First-principles data

compound & space group & case & method & remark & result \\
\hline
A15 Nb$_{3}$Ir & - & (100)-oriented surface & r2SCAN & on the Nb side of (100), O next to Nb, H to Ir and Nb & energy barrier for H$_{2}$O dissociation from the molecularly adsorbed state (r²SCAN) 0.21 eV; r2SCAN transition-state energy for H$_{2}$O dissociation -0.758 eV \\
Ni$_{4}$Pt$_{5}$ & I4/mmm, no. 139 & (301)-oriented surface & r2SCAN & on (301), O next to Ni, H to Pt & energy barrier for H$_{2}$O dissociation from the molecularly adsorbed state (r²SCAN) 0.65 eV; r2SCAN energy of H$_{2}$O fragments coadsorbed on neighboring sites -1.16 eV; r2SCAN transition-state energy for H$_{2}$O dissociation -0.045 eV \\
NaZn$_{4}$As$_{3}$ & R$\bar{3}$m, no. 166 & (10$\bar{1}$4)-oriented surface & r2SCAN & on (10−14), O next to Zn, H to As & energy barrier for H$_{2}$O dissociation from the molecularly adsorbed state (r²SCAN) 1.07 eV; dissociative adsorption barrier of gas-phase H$_{2}$O (r2SCAN) 0.49 eV; r2SCAN energy of H$_{2}$O fragments coadsorbed on neighboring sites 0.18 eV; r2SCAN transition-state energy for H$_{2}$O dissociation 0.488 eV \\
ZrSnTe & P4/nmm, no. 129 & (001)-oriented surface & r2SCAN & on (001), O next to Zr, H to Te & energy barrier for H$_{2}$O dissociation from the molecularly adsorbed state (r²SCAN) 1.41 eV; dissociative adsorption barrier of gas-phase H$_{2}$O (r2SCAN) 0.79 eV; r2SCAN energy of H$_{2}$O fragments coadsorbed on neighboring sites 0.49 eV; r2SCAN transition-state energy for H$_{2}$O dissociation 0.791 eV \\